Task: estimate the GGA-PBEsol result for Si in place of Cu at a Σ5 symmetric tilt grain boundary in FCC Cu (boundary plane (310), tilt axis [001]) (one Si atom per 0.20 nm² of boundary, pulled along its normal at 0 K with the lateral lattice held, 40-site bicrystal 3.6 Å across at its narrowest with boundaries 12 Å apart, strain counted from the clean bicrystal's length, tension positive).
Answer: normal stress σ$_n$ (ε = 14.25%) 18.4 GPa